ordered InP0.5As0.25Sb0.25 (P3m1), under biaxial strain of -1% in the (0001) plane by r²SCAN => lowest ω_opt(Γ) (< 0 if imaginary) 31.34 cm-1
ordered InP0.4As0.6 (Cm), under 6 GPa by HSE => lowest ω_opt(Γ) (< 0 if imaginary) 46.54 cm-1
MoSi2-type Ti2Pd, under biaxial strain of -1.5% in the (110) plane by HSE => lowest ω_opt(Γ) (< 0 if imaginary) 151.3 cm-1
Zr2Sn3S10 (P-3m1) by r²SCAN+D3(BJ) => lowest ω_opt(Γ) (< 0 if imaginary) 15.81 cm-1